DFT (r2SCAN) run on non-crystalline In-Zn oxide of metal composition In:Zn = 2:1, In atom (bonded to 5 O; to 6 O without the defect; 2.08 Å from the defect) at an O vacancy with one H 2.7 Å away (charge -1; as H on metal; the missing O was bonded to 3 In and 1 Zn; the metals nearest to the vacant site are In at 1.5 Å, In at 2.1 Å, Zn at 2.2 Å, In at 2.4 Å and In at 3.7 Å) (remark: such values missed their lab check, which had only other elements; a learned potential made the glass; it may ionize in a larger cell; metals trap two of the electrons, and in HSE06 such forms are almost never as stable as charge +1) finished: ¹¹⁵In nuclear quadrupole coupling constant (C_Q) = 158 MHz, EFG asymmetry parameter η = 0.53
HSE06 on r2SCAN geometries run on non-crystalline In-Zn oxide of metal composition In:Zn = 5:1, In atom (bonded to 5 O at 2.06 to 2.25 Å), pristine structure from quench run 4 (remark: such values missed their lab check, which had only other elements; a learned potential made the glass) finished: ¹¹⁵In nuclear quadrupole coupling constant (C_Q) = -250 MHz